First-principles data

## 3-atom Mn cluster on clean beta-phase Si₃N₄(0001), unreacted with the surface
rev-vdW-DF2 results
remark: the same calculation in r2SCAN+rVV10 missed its lab check; an atom lies within the surface; the surface is metastable, as it has a lower form
total energy difference, heaped or upright configuration minus flat-lying configuration: 1.26 eV

## In_4 on NH-terminated TiN(111), NH filling every site of the next N layer, unreacted with the surface
r2SCAN+rVV10 results
remark: this method missed its lab check; an idealized termination
total energy difference, heaped or upright configuration minus flat-lying configuration: -0.12 eV

## 3-atom magnesium cluster adsorbed on θ-TaN(0001) whose next N sites are all filled by NH, unreacted with the surface
RPBE results
remark: the same calculation in r2SCAN+rVV10 missed its lab check; rests on an intact structure that is metastable against reacting with the surface; an idealized termination
total energy difference, heaped or upright configuration minus flat-lying configuration: -0.10 eV

## InP(110)-supported Bi_4 cluster (bare support), unreacted with the surface
HSE06+D3(BJ)//r2SCAN+rVV10 results
remark: the same calculation in r2SCAN+rVV10 missed its lab check
total energy difference, heaped or upright configuration minus flat-lying configuration: 0.54 eV

## 6-atom Zn nanocluster on Mo(110) with O occupying threefold hollows in a (2×1) superstructure at 50% of a monolayer, unreacted with the surface
r2SCAN+rVV10 results
remark: this method missed its lab check; a larger cell may hold a lower, longer shape; the flat form isn't level
total energy difference, heaped or upright configuration minus flat-lying configuration: 0.16 eV

## Re_n cluster (n = 4) on silylated α-cristobalite SiO₂(101) (OSiMe3 coverage 2.4 nm⁻², OH coverage 2.4 nm⁻²), unreacted with the surface
rev-vdW-DF2 results
remark: the same calculation in r2SCAN+rVV10 missed its lab check; may include a change of the surface itself; an atom lies within the surface; a lower flat form between the capping groups may have been missed; rests on an intact structure that is metastable against reacting with the surface; the flat form may be barely stable, or a saddle; the flat form isn't level
total energy difference, heaped or upright configuration minus flat-lying configuration: -0.84 eV